We ran PBEsol on TaMnRu2 intermetallic [P4/mmm, #123] and found that its formation energy is -0.20 eV/atom.

When In2GaAl2P5 (indium gallium aluminum phosphide) [I-4m2, #119] is calculated with r2SCAN, the formation energy is -0.53 eV/atom.